Compound, System, Theory, Remark, Reaction energy with each species adsorbed separately [eV]
the reaction CH3C(O)2CHC(CH3)O* → acac* + O* on Rh(100), acac: acetylacetonate, optB88-vdW//rev-vdW-DF2, not checked against measurements, -0.56
the reaction cyclo[CH2CH2CH2CHCHCH]* → chd* + H* on Al/Ru-terminated RuAl(110), "chd: 1,3-cyclohexadiene", optB88-vdW//rev-vdW-DF2, not checked against measurements, -0.34
the reaction CH2CHCCCHCHC* + O* → CHCHCCCHCHC* + OH* on Ir(100), -, optB88-vdW//rev-vdW-DF2, not checked against measurements, -0.26